Calculated properties

- SiHF on W(110): rev-vdW-DF2 shortest Si–W bond length between adsorbate and surface 2.45 Å, shortest H–W bond length between adsorbate and surface 1.83 Å, F-Si bond length of the adsorbed species 1.61 Å, Si-H bond length of the adsorbed species 1.74 Å